Calculated properties

Formula & Space group & Case & Theory & Result \\
\hline
RbLi2YF6 & P4/mmm & - & r2SCAN meta-GGA & modulus of elasticity in shear 46 GPa; Young's modulus E 116 GPa \\
Rb2LiRhBr6 & Fm-3m & - & DFT (PBEsol) & formation energy -1.2 eV/atom \\
CePtSi & No. 44 & temperature: 1200 & PET-OMat, by classical dynamics & mean CLTE, 300 K to 1200 K (MD, universal potential) 11.7 10⁻⁶/K \\
Sr$_{4}$PCl$_{5}$ & No. 71 & - & r2SCAN meta-GGA & density 3.04 g cm⁻³; formation energy with respect to competing phases 19 meV atom⁻¹; cohesive energy of the solid 4.19 eV/atom \\
Li$_{5}$Cu$_{3}$S$_{4}$ & No. 215 & - & HSE06 hybrid DFT & calculated band-gap energy 2.9 eV \\
K$_{2}$NaAlH$_{6}$ & No. 225 & - & r2SCAN meta-GGA & density 1.71 g cm⁻³; formation energy with respect to competing phases -49 meV atom⁻¹; cohesive energy of the solid 2.38 eV/atom \\
Mn2O4H & P2/m & - & r²SCAN+U & calculated band-gap energy 1.4 eV \\
EuTiNb$_{2}$N$_{4}$ & No. 164 & - & r²SCAN, from the elastic constants & longitudinal sound velocity v$_{l}$ (polycrystalline average) 7.62 km s⁻¹; v$_{t}$ (polycrystal) 4.44 km s⁻¹; elastic Debye temperature 651 K \\
MoRe & No. 221 & - & DFT (PBE) & bulk modulus K 309 GPa \\
Li$_{2}$LuYF$_{8}$ & No. 82 & - & HSE06 hybrid DFT & total magnetic moment per atom 0.0 μB/atom \\
NiTaS$_{2}$ & No. 62 & spin polarization neglected & r2SCAN meta-GGA & density 8.01 g cm⁻³; cohesive energy of the solid 5.51 eV/atom; density of states at the Fermi level 0.624 per eV per atom \\
Au$_{2}$Se & No. 224 & - & r²SCAN+rVV10 & total magnetic moment per atom 0.0 μB/atom \\